DFT results

compound  case  method  result
gaseous Mg(NH2)(NEt2)⁻  doublet, anion of: amido(diethylamido)magnesium  ωB97X-D3(BJ)  Hirshfeld charge on the Mg atom 0.05 e; Hirshfeld charge on the amido ligand -0.47 e; Hirshfeld charge on the diethylamido ligand -0.59 e; Hirshfeld spin population on the Mg atom 0.81; Hirshfeld spin population on the amido ligand 0.06; Hirshfeld spin population on the diethylamido ligand 0.12
gaseous Mg(OMe)⁺  singlet, cation of: methoxomagnesium  ωB97X-D3(BJ)  Hirshfeld charge on the Mg atom 1.29 e; Hirshfeld charge on the methoxo ligand -0.29 e